DFT results

r2SCAN+rVV10 predicts that an unsupported 5-cation-layer (111) slab cleaved from ferroelectric o-HfO2 (Pca21) (c as the polar axis, uptake of 4 H2O per surface in a 45 Å² cell) (remark: not checked against measurements) has an energy of the parent bulk crystal relative to the bulk monoclinic (P21/c) phase of 44.8 meV per cation.
one-shot HSE06 on r2SCAN+rVV10 orbitals and geometries gives a Pbcn ZrO2 (100) slab in vacuum (6 cation layers) (hkl for a 5.0 × 5.6 × 5.2 Å cell, adsorbate-free, in-plane cell optimized, areas quoted as cleaved) (remark: not checked against measurements) an energy of the parent bulk crystal relative to the bulk monoclinic (P21/c) phase of 108.6 meV per cation.
LDA on r2SCAN+rVV10 geometries gives an unsupported 8-cation-layer (011) slab cleaved from ferroelectric o-Hf0.5Zr0.5O2 (Pca21) (polar axis along c, alternating Hf and Zr planes, 3 HF adsorbed per 37 Å² surface cell on each side) (remark: not checked against measurements) an energy of the parent bulk crystal relative to the bulk monoclinic (P21/c) phase of 43.3 meV per cation.